Simulation summary

rock-salt YN(110) slab (No. 225), 8.6 Å film / PET-MAD-S 1.6 (machine-learned potential) / surface energy γ: 2.49 J m⁻²
Y2Sc3N5 (C2/m), (100) surface, 9.5 Å film / MACE-MPA-0 (machine-learned potential) / surface energy γ: 2.49 J m⁻²
O2-type LiCoO2(11-20) slab, 4.2 Å film / MACE-MPA-0 (machine-learned potential) / surface energy γ: 1.26 J m⁻²
ordered Hf0.5Zr0.5(11-20) slab (No. 187), 7.9 Å film / DFT-PBEsol / surface energy γ: 1.93 J m⁻²
alpha-LiAlO2(11-20) slab (No. 166), 12.7 Å film / MACE-MPA-0 (machine-learned potential) / surface energy γ: 1.90 J m⁻²
YOCl(101) slab (No. 129), 9.9 Å film / DFT (LDA) / surface energy γ: 1.15 J m⁻²
FeB-type TiB(001) slab, 6.8 Å film / DFT-PBE (remark: doubtful: it includes the strain energy of another functional's geometry) / surface energy γ: 3.11 J m⁻²
gray As (R-3m), (11-20) surface, 9.5 Å film / DFT-PBE / surface energy γ: 0.60 J m⁻²
Ni2B (I4/mcm), (100) surface, 7.4 Å film / DFT-PBEsol / surface energy γ: 3.11 J m⁻²
ordered Si1.5Ge0.5C(110) slab (No. 20), 4.5 Å film / PET-OMat-S (machine-learned potential) / surface energy γ: 1.15 J m⁻²
wurtzite CdTe(10-10) slab, 8.1 Å film / revPBE (remark: doubtful: it includes the strain energy of another functional's geometry) / surface energy γ: 0.11 J m⁻²
WZ InP(11-20) slab, 8.4 Å film / DFT-PBE / surface energy γ: 0.51 J m⁻²; vs experimental value: InP (F-43m): surface energy 0.86 J/m² ((110) face, fracture surface energy)
Al2AsBi(11-20) slab (No. 160), 4.2 Å film / PBE+D3 (remark: doubtful: it includes the strain energy of another functional's geometry) / surface energy γ: 0.54 J m⁻²
Tl3AsSe3(11-20) slab (No. 160), 14.6 Å film / DFT-PBEsol / surface energy γ: 0.26 J m⁻²
Mo2Pt3Pd (Pmm2), (110) surface, 4.5 Å film / DFT-PBEsol / surface energy γ: 2.16 J m⁻²
ordered Cd0.5Zn0.5Se0.5Te0.5(11-20) slab (No. 160), 8.8 Å film / DFT-PBE / surface energy γ: 0.25 J m⁻²
marcasite-type CuSe2(100) slab, 9.9 Å film / DFT-PBEsol / surface energy γ: 0.55 J m⁻²
intermetallic RuIrCo(100) slab (No. 44), 4.0 Å film / MACE-MPA-0 (machine-learned potential) / surface energy γ: 2.66 J m⁻²
intermetallic CoAg2Cu(010) slab (No. 12), 4.0 Å film / SevenNet-0 (machine-learned potential) / surface energy γ: 1.25 J m⁻²
defect stannite ZnGa2S4(101) slab, 13.9 Å film / DFT (r2SCAN) (remark: doubtful: it includes the strain energy of another functional's geometry) / surface energy γ: 0.63 J m⁻²
TiNbSi4 (F222), (110) surface, 4.1 Å film / DFT-PBEsol / surface energy γ: 2.17 J m⁻²
Al (Fm-3m), (311) surface, 6.1 Å film / r2SCAN+D3(BJ) (remark: doubtful: it includes the strain energy of another functional's geometry) / surface energy γ: 1.29 J m⁻²; vs experimental value: Al (Fm-3m): mean surface energy 1.08 J/m² (solid at melting point)
intermetallic CrSn2(0001) slab (No. 181), 9.9 Å film / DFT-PBEsol / surface energy γ: 0.58 J m⁻²
intermetallic TiAg(100) slab (No. 129), 7.1 Å film / DFT-PBE (remark: doubtful: it includes the strain energy of another functional's geometry) / surface energy γ: 1.54 J m⁻²